{"compound": "stannite Cu2ZnSiTe4", "system": "temperature: 300, grain: 20, mass of: Te, mass: 31.0", "method": "Boltzmann equation in r²SCAN, with Te's mass set to 31", "κl,avg (300 K, BTE, r2SCAN, mass of one element modified) [W/m·K]": 10.13, "largest eigenvalue of κ_lat (r2SCAN, phonon BTE, T = 300 K, one element's mass altered) [W/m·K]": 10.78, "lowest directional κL at 300 K (r2SCAN, phonon BTE, mass of one element altered) [W/m·K]": 8.81, "κL,max/κL,min at 300 K (r²SCAN, BTE, mass of one element modified)": 1.22, "κ_lat (avg., isotopically pure, 300 K, r2SCAN-BTE, mass of one element modified) [W/m·K]": 10.41, "mean phonon Γ/ω at 300 K (r2SCAN BTE, atomic mass of one species altered) [%]": 1.95}
{"compound": "MgBe2Se3", "space_group": "Cmc21, orthorhombic", "system": "temperature: 300, mass of: Mg, mass: 112.4", "method": "Boltzmann equation in r²SCAN, with Mg's mass set to 112.4", "κl,avg (300 K, BTE, r2SCAN, mass of one element modified) [W/m·K]": 11.30, "largest eigenvalue of κ_lat (r2SCAN, phonon BTE, T = 300 K, one element's mass altered) [W/m·K]": 12.06, "lowest directional κL at 300 K (r2SCAN, phonon BTE, mass of one element altered) [W/m·K]": 10.26, "κL,max/κL,min at 300 K (r²SCAN, BTE, mass of one element modified)": 1.17, "κ_lat (avg., isotopically pure, 300 K, r2SCAN-BTE, mass of one element modified) [W/m·K]": 12.03, "mean phonon Γ/ω at 300 K (r2SCAN BTE, atomic mass of one species altered) [%]": 0.60}
{"compound": "CuBe2GaTe4", "space_group": "I-42m, tetragonal", "system": "temperature: 300, mass of: Be, mass: 112.4", "method": "Boltzmann equation in r²SCAN+rVV10, with Be's mass set to 112.4", "κl,avg (300 K, BTE, r2SCAN, mass of one element modified) [W/m·K]": 13.71, "largest eigenvalue of κ_lat (r2SCAN, phonon BTE, T = 300 K, one element's mass altered) [W/m·K]": 14.17, "lowest directional κL at 300 K (r2SCAN, phonon BTE, mass of one element altered) [W/m·K]": 12.77, "κL,max/κL,min at 300 K (r²SCAN, BTE, mass of one element modified)": 1.11, "κ_lat (avg., isotopically pure, 300 K, r2SCAN-BTE, mass of one element modified) [W/m·K]": 13.95, "mean phonon Γ/ω at 300 K (r2SCAN BTE, atomic mass of one species altered) [%]": 0.78}
{"compound": "defect chalcopyrite ZnAl2Te4", "system": "temperature: 300, grain: 20, mass of: Al, mass: 69.7", "method": "Boltzmann equation in r²SCAN, with Al's mass set to 69.7", "κl,avg (300 K, BTE, r2SCAN, mass of one element modified) [W/m·K]": 6.05, "largest eigenvalue of κ_lat (r2SCAN, phonon BTE, T = 300 K, one element's mass altered) [W/m·K]": 6.72, "lowest directional κL at 300 K (r2SCAN, phonon BTE, mass of one element altered) [W/m·K]": 5.72, "κL,max/κL,min at 300 K (r²SCAN, BTE, mass of one element modified)": 1.18, "κ_lat (avg., isotopically pure, 300 K, r2SCAN-BTE, mass of one element modified) [W/m·K]": 6.18, "mean phonon Γ/ω at 300 K (r2SCAN BTE, atomic mass of one species altered) [%]": 0.80}
{"compound": "Zr8O2N3", "space_group": "R-3m, rhombohedral", "system": "temperature: 300, mass of: O, mass: 21.0", "method": "Boltzmann equation in r²SCAN, with O's mass set to 21", "remark": "without scattering by electrons; metallic, and in good metals electrons carry most of the heat; the lattice part leaves out scattering by electrons, so may be too high", "κl,avg (300 K, BTE, r2SCAN, mass of one element modified) [W/m·K]": 15.70, "largest eigenvalue of κ_lat (r2SCAN, phonon BTE, T = 300 K, one element's mass altered) [W/m·K]": 17.94, "lowest directional κL at 300 K (r2SCAN, phonon BTE, mass of one element altered) [W/m·K]": 11.24, "κL,max/κL,min at 300 K (r²SCAN, BTE, mass of one element modified)": 1.60, "κ_lat (avg., isotopically pure, 300 K, r2SCAN-BTE, mass of one element modified) [W/m·K]": 16.69, "BTE-calculated LTC along the a axis at 300 K using r2SCAN with one element assigned a different mass [W/m·K]": 17.94}